Computed values

TASK on r2SCAN+rVV10 geometries predicts that a shorted capacitor of tetragonal (P4mm) BaTiO3 (001) between Pt(001) electrodes (17 cation planes thick, ending in TiO2, fcc Pt strained to fit the film, abrupt single-domain model) (remark: the same calculation in HSE06 missed its lab check; carriers spilled into the film in r2SCAN+rVV10, so barriers and fields reflect a pinned band edge, not the interface) has an electron barrier (interface that the polarization points away from) of 0.44 eV, an electron barrier (interface that the polarization points toward) of -0.30 eV, a hole barrier (interface that the polarization points away from) of 2.17 eV and a hole barrier (interface that the polarization points toward) of 2.91 eV.